defect complex of an oxygen vacancy and an added hydrogen atom near the a-HfO<sub>2</sub>/a-SiO<sub>2</sub> heterointerface, in the amorphous SiO<sub>2</sub>, 0.8 Å away from interface 1 by HSE (remark: one site in one model; the passivant doesn't stay bonded at the defect; this method missed its lab check) -> thermodynamic transition level ε(+3/+1) relative to the valence band maximum of amorphous HfO<sub>2</sub> 1.96 eV
O_i point defect near the interface of a-HfO<sub>2</sub> on a-Al<sub>2</sub>O<sub>3</sub>, on the a-Al<sub>2</sub>O<sub>3</sub> side, 0.9 Å from interface 2, bonds: 2 O at charge +2, 2 Al and 2 Hf at charge -2 by HSE (remark: one site in one model; the glass itself may hold the carrier; the defect moves or rebonds away from this site; not converged with the cell's size; its depth differs with its charge; this method missed its lab check) -> thermodynamic transition level ε(+2/0) relative to the valence band maximum of amorphous HfO<sub>2</sub> 0.80 eV, (+2/0) charge transition level below the CBM of amorphous HfO<sub>2</sub> 4.75 eV, thermodynamic transition level ε(+2/0) relative to the valence band maximum of amorphous Al<sub>2</sub>O<sub>3</sub> 0.59 eV, (+2/0) charge transition level below the CBM of amorphous Al<sub>2</sub>O<sub>3</sub> 4.85 eV